Computed values

compound & space group & case & theory & remark & result \\
\hline
Ni(CH3NC(CH3)NCH2) adsorbed on Ni/Si-terminated NiSi(010) (axes b < a < c) & - & - & rev-vdW-DF2 & - & shortest interfacial Ni–Si bond, adsorbate Ni to surface Si 2.18 Å; shortest Ni-Ni bond length at the adsorbate/surface interface 2.39 Å; shortest interfacial C–Si bond, adsorbate C to surface Si 1.95 Å; shortest interfacial N–Si bond, adsorbate N to surface Si 1.82 Å; maximum C-N bond length within the adsorbate 1.46 Å; C–C bond length in the adsorbate 1.50 Å \\
NbF$_{5}$ on NbSi$_{2}$(10$\bar{1}$2) with Si termination and an Nb precoverage of 16.9 per nm² & - & 1.53 nm² cell & rev-vdW-DF2 & this method missed its lab check on clean surfaces; the surface itself rearranges; an adsorbed state may be short-lived; it may split as it lands; a ligand has nearly left the adsorbed molecule; the layer has a lower arrangement that the search missed; the layer is metastable & change in adsorption energy relative to the clean surface (positive = weaker binding) -4.32 eV \\
Si3N4 on the polar faces of Al0.25Ga0.75N & - & N atom (bonded to 2 Al at 1.76 to 1.83 Å and 1 Ga at 1.89 Å; 2.8 Å from the defect's centre; 1.2 Å into the Al0.25Ga0.75N from the interface at the N face (000-1) of Al0.25Ga0.75N) at an N vacancy (charge +3; 3.3 Å into the Al0.25Ga0.75N from the interface at the N face (000-1) of Al0.25Ga0.75N) in a stack & PBEsol ΔSCF on HSE06 geometries & atoms' shifts narrowly missed their lab check; one small model of the interface & final-state (screening) contribution to the N 1s binding energy shift relative to the same atom in the defect-free structure -0.11 eV \\
an extra Ir atom in amorphous Si2N2O & - & charge +1, Fermi level at mid-gap, mean over cells' lowest sites & DD-PBE0 on r²SCAN geometries & not checked against measurements; a learned potential made the glass; the guest binds to a flaw of the glass in some cells & insertion energy relative to an isolated Ir atom -2.73 eV \\
Al(N(CH3)2)2 adsorbed on Al/Cu-terminated θ-CuAl2(101) & - & - & rev-vdW-DF2 & - & net Bader charge of the adsorbate -0.30 e; Δφ on adsorption at 1.41 nm² per adsorbate -1.02 eV; top harmonic vibrational frequency of the adsorbed species 2996 cm-1 \\
rutile titania & P4$_{2}$/mnm, no. 136 & Ta incorporated on the Ti sublattice (TaTi), charge +1, atom: Ti with 6 O at 1.94 to 1.99 Å, 4.6 Å from the defect & r2SCAN & - & Ti Bader charge q (ground state) 2.34 e; change in Ti Bader charge relative to the perfect crystal 0.00 e \\
amorphous In-Ga-Zn-O (In:Ga:Zn = 2:1:1) & - & Zn atom (bonded to 4 O at 1.87 to 2.07 Å), defect-free, quenched sample 8 & LAK on r²SCAN geometries & such values missed their lab check; a learned potential made the glass & nuclear quadrupole coupling constant C_Q of ⁶⁷Zn -30.4 MHz \\
monoclinic HfO2 & P21/c & La on Hf's site next to interstitial Li, charge +2, spin 1, about C1 symmetry, nucleus: O with 1 Li at 2.03 Å, 2 Hf at 2.08 to 2.30 Å, 1 O at 2.22 Å and 1 La at 2.38 Å, with the most spin & HSE06 & - & isotropic hyperfine interaction with the oxygen-17 nucleus -34.3 MHz; ¹⁷O dipolar hyperfine coupling T (A∥ = a$_{iso}$ + 2T) -42.4 MHz; e²qQ/h for ¹⁷O -8.86 MHz; quadrupole asymmetry parameter 0.10; net spin within the atom's Voronoi cell 0.534 electrons; spin-up minus spin-down s occupation in the atom's PAW sphere 0.012 electrons \\
hydroxylated hexagonal La2O3(0001), with 10.0 OH per nm² & - & surface O atom (bonded to H and 2 La, and to Zr of the adsorbate; level with the adsorbate-free surface's top heavy atom) beside the adsorbed product of the step O-Zr(NMe2)3* + H2O → O-Zr(NMe2)2(OH)* + HNMe2 (earlier: Zr(NMe2)4 binds at O-H and loses NMe2 as HNMe2), coverage 0.83 per nm² & r²SCAN ΔSCF on r²SCAN+rVV10 geometries & its lab check passed, but had no case like this; one of several forms of this termination; the surface is metastable, as it has a lower form; the product may have lower forms; a little less sure, as it converged slowly & O 1s BE (vs. E$_{vac}$ of the adsorbate-free surface, one-point calibration to experiment) 534.72 eV \\
bare (1$\bar{1}$02) surface of α-Al$_{2}$O$_{3}$ & - & ordered monolayer of the phosphonic acid C18H39O3P (R-PO(OH)2 → RPO3H* + H*, R = octadecyl, H* on a surface anion), 2.74 molecules per nm², 2 per cell & optB88-vdW on rev-vdW-DF2 geometries & not checked against measurements; protons moved, so the layer isn't quite the equation's product & SAM formation energy per molecule vs the unfunctionalized surface and gas-phase precursor (negative if exothermic) -6.05 eV \\
amorphous GaZnO_x (Ga/Zn = 2/1) & - & O atom (bonded to 1 Ga and 3 Zn at 1.87 to 2.10 Å), defect-free, quenched sample 3 & LAK on r²SCAN geometries & such values missed their lab check; a learned potential made the glass & electric quadrupole coupling constant C_Q of the O-17 nucleus -3.54 MHz \\
purple gold (AuAl$_{2}$) & Fm$\bar{3}$m, no. 225 & vacancy-assisted K migration, on Al's site, paired with a vacancy of Al & optB86b-vdW on r²SCAN geometries & not checked against measurements; activation energies built on it missed their lab check & migration barrier in all three dimensions 1.12 eV \\
wurtzite gallium(III) nitride & P6$_{3}$mc, no. 186 & Au incorporated on the Ga sublattice (AuGa), charge -1, spin 1/2, about C3v symmetry & PBEsol on HSE06 geometries & - & N↑ − N↓ summed over all Au atoms 0.37 electrons; N↑ − N↓ summed over all Ga atoms 0.04 electrons; N↑ − N↓ summed over all N atoms 0.59 electrons \\
amorphous In-Ga-Zn-O (In:Ga:Zn = 1:4:1) & - & Ga atom (bonded to 5 O; 2.83 Å from the defect) at interstitial H (charge +1; as a hydroxyl; nearest metals Zn at 2.5 Å, Ga at 2.6 Å, In at 2.6 Å, Ga at 2.8 Å and Ga at 2.8 Å) & LAK on r²SCAN geometries & such values missed their lab check; a learned potential made the glass; includes a lasting rearrangement of the glass & ⁷¹Ga NMR quadrupolar coupling parameter C_Q -17.2 MHz \\
aqueous cleavage of the Si-O bond of Si(OH)3-OSO2OH (a cluster model of SiO2 in sulfuric acid) by OH⁻ with N(CH3)4⁺ & - & 3 further explicit waters, etchant at 1 mol/L, its parts already together, associative path & ωB97M-V/SMD//B3LYP-D4 & this method missed its lab check; no saddle was found, so a constrained structure stands in for it & Gibbs free energy of TS2 (Si–O bond cleavage with H transfer) relative to the separated reactants at 25 °C -99.6 kJ mol⁻¹ \\
amorphous InZnO_x (In/Zn = 1/3) & - & In atom (bonded to 5 O; 3.52 Å from the defect) at an O vacancy with one H 3.4 Å away (charge -1; as H on metal; the missing O was bonded to 4 Zn; the metals nearest to the vacant site are In at 1.8 Å, Zn at 1.9 Å, Zn at 1.9 Å, Zn at 2.7 Å and Zn at 3.1 Å) & r2SCAN & such values missed their lab check, which had only other elements; a learned potential made the glass; it may ionize in a larger cell; metals trap two of the electrons, and in HSE06 such forms are almost never as stable as charge +1; the sign means little, as η is near 1 & ¹¹⁵In quadrupolar coupling constant C_Q 263 MHz; η (EFG) 0.94 \\